According to TM, CsAlSeS [Ama2] (+0.5% uniaxial strain along [001]) has a strain energy of 0.018 meV per atom and a σ (uniaxial, tension positive) of 0.057 GPa.

According to HSE06, SrAuZnSi2 [I-4m2] has a V/N of 19.4 A^3/atom.

According to r2SCAN+D3(BJ), MgZnAl [Cmcm] (remark: doubtful: it includes the strain energy of another functional's geometry) has a formation energy of -0.01 eV atom⁻¹.

According to PBEsol, SrAlGaB2O7 [R3] (+3% (0001) biaxial strain) has a V/N of 14.7 A^3/atom.

According to BEEF-vdW, Rh2Sn3Pb [Fmm2] has a calculated E_gap of 0.00 eV.

According to r2SCAN, PdPtNi2 [P4/mmm] has a mass per unit volume of 13.37 g/cc, an average nearest-neighbour interatomic distance of 2.611 angstrom, a cell length a of 3.827 angstrom, a c-axis length of 3.553 angstrom and a ⟨d⟩ from the Pd site to its 12 NNs of 2.643 angstrom.

At the PET-OMAD-S (machine-learned potential) level, Pb2CaSbBr2Cl [P4/mmm] shows an elastic modulus C44 of 9.49 GPa, a Poisson's ratio from the Hill-averaged bulk and shear moduli of 0.317, a longitudinal sound velocity vl (polycrystalline) of 3.051 km s⁻¹, a transverse elastic wave velocity in the polycrystal of 1.581 km s⁻¹ and a Debye temperature (elastic) of 164.6 K.

At the PBEsol level, LaOsSi3 [I4mm] shows a formation energy of -0.70 eV atom⁻¹.